DFT results

## Mg12AuIn3 (P4/mmm, tetragonal)
OFR2 results
density of states within about 0.4 eV of the Fermi level: 0.426 states/eV per atom